Calculated properties

r2SCAN+rVV10 gives the band of the torsion of CH3 bonded to N (mixed with the Hf-N stretch of N bonded to two C and Hf; torsion of CH3 bonded to C; one mode per cell) at the reacting site after the step Si-H* + Hf(NEtMe)4 → Si-Hf(NEtMe)3* + HNEtMe on (111) face of silicon with one hydrogen atom chemisorbed on each outermost atom (1.2 nm² supercell) (remark: not checked against measurements; the product may have lower forms) a surface-normal component of the infrared intensity per cell of 0.1 km/mol.
r2SCAN+rVV10 predicts that the band of the C-H stretch of CH3 bonded to C (the lower in wavenumber of 2 such; one mode per cell) at the reacting site after the step O-H* + AlEt3 → O-AlEt2* + C2H6 on hydroxylated monoclinic HfO2(-111), with 2.3 terminal OH and 2.3 bridging OH per nm² (1.3 nm² cell) (remark: not checked against measurements; the product may have lower forms) has a surface-normal component of the infrared intensity per cell of 39 km/mol.
r2SCAN+rVV10 predicts that the band of the antisymmetric deformation of CH3 bonded to N (12 modes per cell) at the reacting site after the step N-H* + Hf(NMe2)4 → N-Hf(NMe2)3* + HNMe2 on β-Si3N4(10-10) with 4.5 NH2/nm² and 4.5 NH/nm² (1.3 nm² supercell) (remark: not checked against measurements; the product may have lower forms) has a surface-normal component of the infrared intensity per cell of 15 km/mol.
PBEsol gives the band of the umbrella of CH3 bonded to Si (2 modes per cell) at the reacting site after the step O-H* + SiMe3(OMe) → O-SiMe2(OMe)* + CH4 on amorphous SiO2 surface with 4.1 OH groups per nm² (1.5 nm² supercell) (remark: not checked against measurements; one small patch, and a learned potential made the glass; the product may have lower forms) a surface-normal component of the infrared intensity per cell of 38 km/mol.
PBEsol predicts that the band of the Al-O stretch of O bonded to three Al and Hf (mixed with the Al-O stretch of OH bonded to Al; one mode per cell) at the reacting site after the step O-H* + HfCl4 → O-HfCl3* + HCl on hydroxylated α-Al2O3(1-102), with 4.1 terminal OH and 4.1 bridging OH per nm² (1.2 nm² cell) (remark: not checked against measurements; the product may have lower forms; less sure, as it couples to atoms that were held; rough, from few k-points) has an in-plane infrared intensity Ix + Iy per cell of 430 km/mol.
r2SCAN+rVV10 gives the band of the umbrella of CH3 bonded to Si (2 modes per cell) at the reacting site after the step O-H* + O-SiMe2(NMe2)* → (O)2SiMe2* + HNMe2 (earlier: SiMe2(NMe2)2 binds at O-H and loses NMe2 as HNMe2) on amorphous InGaZnO4 with 6.9 OH per nm² (1.2 nm² cell) (remark: not checked against measurements; one small patch, and a learned potential made the glass; the product may have lower forms) a surface-normal component of the infrared intensity per cell of 37 km/mol.
r2SCAN+rVV10 predicts that the band of the antisymmetric deformation of CH3 bonded to O (2 modes per cell) at the reacting site before the step OMe* + H* → MeOH (earlier: MeOH dissociates at a bond to H) on bare Ir(111) (1.0 nm² cell) (remark: not checked against measurements) has a surface-normal component of the infrared intensity per cell of 1.6 km/mol.
rev-vdW-DF2 gives the band of the antisymmetric C-H stretch of CH2 bonded to C and three Mo (one mode per cell) at the reacting site before the step Et* + H* → C2H6 (earlier: C2H6 dissociates at a bond to H) on bare (110)-oriented Mo (1.1 nm² supercell) (remark: not checked against measurements) a surface-normal component of the infrared intensity per cell of 0.0 km/mol.